Q: What does r2SCAN+rVV10 with HSE06 band edges give for W(110) on BaO(001) (rock salt structure)?
A: The φBn is 0.554 eV.

Q: What does r2SCAN+rVV10 with HSE06 band edges give for an Immm Nb3B4 (001)/Cmcm SnSe (010) stack, lattice match 2 (remark: this method failed a lab check: a barrier's change between two metals on one substrate)?
A: The φBn is -0.0672 eV and the φBp is 0.557 eV.

Q: What does r2SCAN+rVV10 with HSE06 band edges give for Ru (0001) bonded to Mg-ended cubic perovskite-structured KMgF3 (001)?
A: The φBn is 4.54 eV.

Q: What does r2SCAN+rVV10 with HSE06 band edges give for a Fm-3m Cu (100)/P-43m Cu3NbS4 (100) stack, lattice match 2 (remark: this method failed a lab check: a barrier's change between two metals on one substrate)?
A: The φBn is 0.663 eV and the φBp is 1.92 eV.

Task: estimate the r2SCAN+rVV10 with HSE06 band edges result for a Cmcm ScGe (010)/I-42d CuAlS2 (110) stack (remark: this method failed a lab check: a barrier's change between two metals on one substrate).
Answer: φBn 1.45 eV and φBp 1.68 eV

Q: What does r2SCAN+rVV10 with HSE06 band edges give for Re (0001) bonded to rutile-structured MgF2 (100)?
A: The φBn is 2.88 eV.

Q: What does r2SCAN+rVV10 with HSE06 band edges give for a Fm-3m Ir (111)/P-3m1 SrMg2N2 (0001) stack (remark: this method failed a lab check: a barrier's change between two metals on one substrate)?
A: The φBn is 2.11 eV and the φBp is 0.838 eV.

Task: estimate the r2SCAN+rVV10 with HSE06 band edges result for monolayer MoTe2 on Ag(100) (remark: this method failed a lab check: a barrier's change between two contacts, against spectra).
Answer: φBn 0.460 eV and φBp 0.916 eV

Task: estimate the r2SCAN+rVV10 with HSE06 band edges result for a P-31m Ta2N (0001)/F-43m AlSb (111)B stack (remark: this method failed a lab check: a barrier's change between two metals on one substrate).
Answer: φBn 1.24 eV and φBp 0.313 eV

Q: What does r2SCAN+rVV10 with HSE06 band edges give for Ni (111) bonded to ilmenite-structured ZnTiO3 (10−14)?
A: The φBn is 1.56 eV.

Q: What does r2SCAN+rVV10 with HSE06 band edges give for a P42/mnm IrO2 (100)/P-421m BaTe3 (100) stack (remark: this method failed a lab check: a barrier's change between two metals on one substrate)?
A: The φBn is 0.979 eV and the φBp is 0.403 eV.

Q: What does r2SCAN+rVV10 with HSE06 band edges give for Pm-3m HfIr3(100) on Cmcm Sr3Sn2O7(100) (remark: this method failed a lab check: a barrier's change between two metals on one substrate)?
A: The φBn is 0.0434 eV and the φBp is 4.09 eV.